DFT results

r²SCAN run on tetragonal YLuBi2 [No. 123] finished: formation energy per atom = -1.03 eV/atom
PBEsol run on tetragonal CoPt3Al12 [No. 123] finished: formation energy per atom = -0.41 eV/atom
PET-MAD-S 1.6 (machine-learned potential) run on monoclinic AuZn [No. 11] finished: formation energy per atom = -0.22 eV/atom [expt.: AuZn (Pm-3m): formation enthalpy = -0.239 eV/atom (298 K)]
rev-vdW-DF2 run on monoclinic PdGeTe4 [No. 10] finished: formation energy per atom = -0.12 eV/atom
PET-OMAD-S (machine-learned potential) run on rhombohedral Mg5ZnSSe5 [No. 146] finished: formation energy per atom = -1.16 eV/atom
rev-vdW-DF2 run on MgIr2Al2 [Pmmn] (remark: doubtful: it includes the strain energy of another functional's geometry) finished: formation energy per atom = -0.53 eV/atom
SOGGA11 run on monoclinic In3GaTeSe2S [No. 8], Cm chemical order, 0% hetero-pairs (remark: doubtful: it includes the strain energy of another functional's geometry) finished: formation energy per atom = -0.40 eV/atom
HSE06 run on hexagonal cesium hydrogen fluoride [No. 194] finished: formation energy per atom = -2.34 eV/atom [expt.: CsHF2 (I4/mcm): formation enthalpy = -904.2 kJ/mol (298 K)]
AM05 run on monoclinic Mn16SiGe [No. 12] finished: formation energy per atom = -0.12 eV/atom
optB88-vdW run on orthorhombic CaIrIn2 [No. 63] (remark: doubtful: it includes the strain energy of another functional's geometry) finished: formation energy per atom = -0.50 eV/atom
PBEsol run on KBaHgBi [F-43m] finished: formation energy per atom = -0.63 eV/atom
HSE06 run on hexagonal Ru6HfGe4 [No. 187] finished: formation energy per atom = -0.36 eV/atom